cyclo[C(CH2CH3)CH2CH2CH2CH](ads) on CoSi2(111), Si-terminated by r2SCAN+rVV10//rev-vdW-DF2 (remark: the same calculation in rev-vdW-DF2 missed its lab check) -> binding energy to the surface (negative if bound) -0.76 eV, ΔEf [CH4(g)/H2(g) reference] 5.90 eV
AlMe3 adsorbed on α-cristobalite SiO2(101) with 4.9 Si-CH3 per nm², undissociated, 0.61 molecules/nm² by CCSD(T)-corrected RPA+rSE//r2SCAN+rVV10 (remark: not checked against measurements; counts from the monomer, though the vapour can be largely dimers) -> ΔE_ads (negative means binding) -0.37 eV
OH adsorption on fluorinated bixbyite In2O3(111), bridging F coverage 3.4 nm⁻², undissociated, 0.56 molecules/nm² by HSE06-D3//r2SCAN+rVV10 (remark: not checked against measurements) -> ΔE_ads (negative means binding) -0.95 eV
ZnMe2 adsorbed on amorphous Al2O3 with 7.2 OH per nm², undissociated, 0.90 molecules/nm² by rev-vdW-DF2//r2SCAN+rVV10 (remark: not checked against measurements; one small patch, and a learned potential made the glass; the surface is metastable, as it has a lower form) -> ΔE_ads (negative means binding) -0.64 eV
C6H6 adsorbed on Ir(211) by optB88-vdW//rev-vdW-DF2 (remark: the same calculation in rev-vdW-DF2 missed its lab check) -> binding energy to the surface (negative if bound) -2.47 eV, ΔEf [CH4(g)/H2(g) reference] 3.81 eV
SiH4 on acac-precovered Rh(111) (1.3 acac/nm²), 1.57 nm² cell, acac: acetylacetonate by RPBE//rev-vdW-DF2 (remark: the same calculation in rev-vdW-DF2 missed its lab check on clean surfaces; it may split as it lands) -> binding energy to the surface (negative if bound) 0.15 eV
MeOH adsorbed on fluorinated monoclinic ZrO2(-111), with 18.0 F per nm², undissociated, 0.75 molecules/nm² by ωB97M-V//r2SCAN+rVV10 (remark: not checked against measurements; the surface is metastable, as it has a lower form; a bond of the surface opens) -> ΔE_ads (negative means binding) -1.30 eV
Si2H6 adsorbed on Si-terminated ZrSi2(021) (axes c < a < b) by RPBE//rev-vdW-DF2 (remark: the same calculation in rev-vdW-DF2 missed its lab check; a pose with a barely broken bond is lower; some starts fell apart, so it may be short-lived) -> binding energy to the surface (negative if bound) 0.39 eV, ΔEf [SiH4(g)/H2(g) reference] 0.51 eV
HNMe2 adsorbed on bare TiN(100), undissociated, 0.86 molecules/nm² by vdW-DF2 (remark: the same calculation in r2SCAN+rVV10 missed its lab check) -> ΔE_ads (negative means binding) -0.94 eV
SiH2Br2* on Si-terminated NbSi2(10-12) by RPBE//rev-vdW-DF2 (remark: the same calculation in rev-vdW-DF2 missed its lab check; some starts fell apart, so it may be short-lived) -> binding energy to the surface (negative if bound) -0.08 eV, formation energy E_f with respect to gaseous HBr, SiH4 and H2 -1.46 eV
OH/Si(100)-p(2×2), clean surface with buckled dimers, undissociated, 0.85 molecules/nm² by r2SCAN+rVV10 (remark: this method missed its lab check) -> ΔE_ads (negative means binding) -4.53 eV
SiH2(NMe2)2 adsorbed on bare Ru(0001), undissociated, 0.99 molecules/nm² by vdW-DF2 (remark: the same calculation in r2SCAN+rVV10 missed its lab check; at best metastable, as a reacted form is lower in r2SCAN+rVV10) -> ΔE_ads (negative means binding) -0.71 eV